Calculated properties

Calculations on ordered Ba₀.₅Sr₀.₅PdP in #164 with revTPSS yield a DOS near E_F (about ±0.2 eV) of 0.631 states/eV per atom.
Calculations on Al1 Nb1 W1 in #74 with DFT-r2SCAN yield a DOS near E_F (about ±0.2 eV) of 0.614 states/eV per atom, a free-carrier plasma energy averaged over all directions of 3.612 eV and a direction-averaged ρλ of 15.18 10⁻¹⁶ Ω m².
Calculations on Mg1 Sn1 Zr4 in #97 (on the lattice of Zr4AlSn) with DFT (LDA) yield a DOS near E_F (about ±0.2 eV) of 1.033 states/eV per atom.
Calculations on Br2 H4 Mo1 Rb2 in #139 with DFT-r2SCAN yield a DOS near E_F (about ±0.2 eV) of 0.607 states/eV per atom and a spin polarisation in the vicinity of the Fermi level of 99.78 %.